Hf3Si2 on CdSe(0001); r2SCAN with HSE06 band edges (remark: this method failed a lab check: a barrier's change between two contacts on one III–V crystal; this method failed a lab check: a barrier's change between two nitrides or other such compounds on Si or Ge); electron injection barrier: -0.516 eV; hole injection barrier: 1.93 eV
CuI(111)A [F-43m] covered by In(101) [I4/mmm], coincidence cell 2; r2SCAN+rVV10 with HSE06 band edges (remark: this method failed a lab check: a barrier's change between two metals on one substrate); electron injection barrier: 1.86 eV; hole injection barrier: 0.696 eV
LiBr(100) [Fm-3m] covered by FeCo(110) [Pm-3m]; r2SCAN+rVV10 with HSE06 band edges (remark: this method failed a lab check: a barrier's change between two metals on one substrate); electron injection barrier: 2.52 eV; hole injection barrier: 3.61 eV
C(110) [Fd-3m] covered by YGe(010) [Cmcm], coincidence cell 2; r2SCAN+rVV10 with HSE06 band edges (remark: this method failed a lab check: a barrier's change between two metals on one substrate); electron injection barrier: 4.39 eV; hole injection barrier: 0.917 eV
AlGaN2(100) [Pmc2_1] [wurtzite (11-20)] covered by Pd3B(001) [Pnma], coincidence cell 3; r2SCAN+rVV10 with HSE06 band edges (remark: this method failed a lab check: a barrier's change between two metals on one substrate); electron injection barrier: 2.14 eV; hole injection barrier: 2.25 eV
ZnSe(110) [F-43m] covered by Al(110) [Fm-3m]; r2SCAN+rVV10 with HSE06 band edges (remark: this method failed a lab check: a barrier's change between two metals on one substrate); electron injection barrier: 0.859 eV; hole injection barrier: 1.48 eV [experiment: Al on ZnSe: Schottky barrier for electrons = 0.76 eV (300 K, n-type), Schottky barrier for holes = 1.94 eV (interface Fermi level relative to valence band maximum)]
Pm-3m FeCo(110) on Pm-3m KZnF3(110); r2SCAN+rVV10 with HSE06 band edges (remark: this method failed a lab check: a barrier's change between two metals on one substrate); electron injection barrier: 2.20 eV; hole injection barrier: 4.18 eV
Pmmn Cu3Al(021) on Fm-3m SrF2(111); r2SCAN+rVV10 with HSE06 band edges (remark: this method failed a lab check: a barrier's change between two metals on one substrate); electron injection barrier: 3.10 eV; hole injection barrier: 5.97 eV
Pt(001)/Y2SiO5(−111) (X2 oxyorthosilicate structure) stack; r2SCAN+rVV10 with HSE06 band edges; electron injection barrier: 3.65 eV
Pm-3m LaPd3(110) on F-43m CuI(110); r2SCAN+rVV10 with HSE06 band edges (remark: this method failed a lab check: a barrier's change between two metals on one substrate); electron injection barrier: 1.76 eV; hole injection barrier: 0.799 eV
Mo(110)/Al2O3(01−12) (corundum structure) stack; r2SCAN+rVV10 with HSE06 band edges; electron injection barrier: 3.68 eV
SiGe(110) [F-43m] covered by BaMoO3(110) [Pm-3m]; r2SCAN+rVV10 with HSE06 band edges (remark: this method failed a lab check: a barrier's change between two metals on one substrate); electron injection barrier: 0.930 eV; hole injection barrier: 0.0785 eV
P21/m Ta2Se3(10-1) on Pmc21 AlGaN2(010) [wurtzite (10-10)]; r2SCAN+rVV10 with HSE06 band edges (remark: this method failed a lab check: a barrier's change between two metals on one substrate); electron injection barrier: 2.35 eV; hole injection barrier: 2.04 eV
Zn2SnO4(001) [Imma] [spinel (100)] covered by TiIr3(100) [Pm-3m]; r2SCAN+rVV10 with HSE06 band edges (remark: this method failed a lab check: a barrier's change between two metals on one substrate); electron injection barrier: 0.0221 eV; hole injection barrier: 2.79 eV
amorphous Al0.5Si0.5N1.17–4H-SiC interface; r2SCAN with hybrid band edges (remark: a learned potential made the glass; this method failed a lab check: barrier for electrons); conduction-band offset ΔEc (Al0.5Si0.5N1.17 relative to 4H-SiC): 1.14 eV
SnO2(110) [P4_2/mnm] covered by In(001) [I4/mmm]; r2SCAN+rVV10 with HSE06 band edges (remark: this method failed a lab check: a barrier's change between two metals on one substrate); electron injection barrier: -0.372 eV; hole injection barrier: 3.23 eV